Computed values

SiGe [P3m1], strained +1.5% in shear between [1$\bar{1}$00] and [0001] / GFN1-xTB (tight binding) / orientationally averaged effective hole mass (harmonic average) 0.181 mₑ / elastic strain energy 0.537 meV/atom / τ 0.484 GPa
ScAl$_{3}$N$_{4}$ [Pm$\bar{3}$m] / PBE / orientationally averaged effective hole mass (harmonic average) 0.424 mₑ
MgO [Fm-3m], +1.6% biaxial strain in the (001) plane / LDA / orientationally averaged effective hole mass (harmonic average) 0.828 mₑ / elastic strain energy 4.999 meV/atom / average in-plane normal stress (+ tensile, − compressive) 5.276 GPa
Li$_{2}$TaPO$_{6}$ [P4/m] / PBE (remark: doubtful) / orientationally averaged effective hole mass (harmonic average) 2.323 mₑ
Li$_{6}$S$_{2}$HI [C2] / PBEsol / orientationally averaged effective hole mass (harmonic average) 1.126 mₑ
B$_{2}$S$_{2}$Te [I4$_{1}$md], P = 3 GPa / PBEsol / orientationally averaged effective hole mass (harmonic average) 0.415 mₑ
half-Heusler TaFeSb, +1% equibiaxial strain in (001) / LDA / orientationally averaged effective hole mass (harmonic average) 0.976 mₑ
CsPbFBr$_{2}$ [P4/mmm], -0.75% strain applied along the [110] axis / PBE / orientationally averaged effective hole mass (harmonic average) 0.232 mₑ / elastic strain energy 0.134 meV/atom / uniaxial stress (tension positive) -0.132 GPa
zinc-blende GaN [F-43m], +3% biaxial strain in the (110) plane / PBEsol / orientationally averaged effective hole mass (harmonic average) 0.312 mₑ / elastic strain energy 24.69 meV/atom / average in-plane normal stress (+ tensile, − compressive) 11.29 GPa; vs measured: unstrained GaN (zincblende, wurtzite): hole mass 0.6 m_e (300 K)
B1 LiCl, (001) biaxial strain, ε$_{∥}$ = +2%, ε$_{⊥}$ = 0 / r2SCAN (remark: doubtful) / orientationally averaged effective hole mass (harmonic average) 1.197 mₑ
YSc$_{2}$N$_{3}$ [Cmcm] / PBE / orientationally averaged effective hole mass (harmonic average) 0.351 mₑ / modulus of rigidity (Hill average) 61.10 GPa / Young's modulus (Voigt–Reuss–Hill average) 161.1 GPa
ZnMgBr2I2 [Pmm2] / LDA / orientationally averaged effective hole mass (harmonic average) 1.045 mₑ